First-principles data

1. amorphous In-Ga-Zn oxide (In:Ga:Zn = 1:3:6), O atom (of those within 4 Å) whose 1s level changes most at an O vacancy holding one H (charge +1): r²SCAN ΔSCF (remark: not checked against measurements; a learned potential made the glass; without the cell's charged background, about 0.2 eV higher per unit of positive charge; some sites include a lasting rearrangement of the glass) core-level O 1s binding-energy shift (relative to its element's mean in the defect-free film, mean over 12 sites) 0.18 eV, core-level O 1s binding-energy shift (relative to its element's mean in the defect-free film, lowest of 12 sites) -0.54 eV, core-level O 1s binding-energy shift (relative to its element's mean in the defect-free film, highest of 12 sites) 0.89 eV
2. indium monoantimonide, Clᵢ defect: r²SCAN+rVV10 distance from the Cl atom to its nearest neighbour, In (charge +1) 2.52 Å
3. clean (010) facet of β-Ga₂O₃, reaction Ga(CF3COO)3* + 3 H* (on O) → Ga vacancy holding 3 H + Ga(CF3COO)3(g) at a top Ga atom (originally bonded to 3 O), 1.37 nm² surface cell: rev-vdW-DF2//r²SCAN+rVV10 (remark: not checked against measurements; a state may be metastable; crowded by its periodic images; the surface is metastable, as it has a lower form) desorption energy of the etch product 4.45 eV
4. c-diindium trioxide, Cr_In defect, C2-symmetric In site, charge +1, 2 unpaired electrons, no free-carrier scattering, 1e20 defects/cm³: HSE06 (partly with r²SCAN force constants) + T-matrix and Boltzmann transport (remark: the same calculation in r2SCAN missed its lab check on dopants that give free carriers; the defect's scattering is probably a little low; leaves out scattering by the defect's spin or reorientation) mean phonon-defect scattering rate from the force-constant change alone (0.5 THz) 0.0077 ns⁻¹, mean phonon-defect scattering rate from the force-constant change alone (1 THz) 0.15 ns⁻¹, mean phonon-defect scattering rate from the force-constant change alone (1.5 THz) 0.87 ns⁻¹, mean phonon-defect scattering rate from the force-constant change alone (2 THz) 3.4 ns⁻¹, mean phonon-defect scattering rate from the force-constant change alone (3 THz) 30 ns⁻¹, mean phonon-defect scattering rate from the force-constant change alone (4 THz) 45 ns⁻¹
5. diamond cubic Si [Fd-3m], S on Si's site, charge +2: HSE06 hybrid DFT (remark: from a small supercell, whose images affect the defect strongly) on-site force constant of S (in any direction) 7.4 eV/Å²
6. single Ti atom on freestanding monolayer 1H-WS₂ with one W and three adjacent S atoms removed from the upper face, adatom arriving from the upper side, at its relaxed position: r²SCAN+rVV10 (remark: this method missed its lab check) height above the sheet's mid-plane -0.06 Å
7. elementary step BHF* + * → BF* + H* on Mo(321): rev-vdW-DF2 (remark: this method missed its lab check) activation barrier from the adsorbed reactant 0.13 eV
8. isolated In adatom on graphene, unreacted with the surface: rev-vdW-DF2 (remark: the same calculation in r2SCAN+rVV10 missed its lab check) binding energy against the free atom (positive if bound) 0.90 eV